* amorphous InGaZnO4, O atom (bonded to 1 Ga and 2 Zn; to 2 Ga and 2 Zn without the defect; 1.68 Å from the defect) at interstitial H (charge -1; as a hydroxyl; nearest metals Ga at 2.2 Å, Zn at 2.3 Å, Ga at 2.7 Å, Ga at 2.7 Å and In at 3.0 Å): LAK on r²SCAN geometries (remark: such values missed their lab check; a learned potential made the glass; metals trap two of the electrons, and in HSE06 such forms are almost never as stable as charge +1) quadrupole coupling C_Q of ¹⁷O 4.03 MHz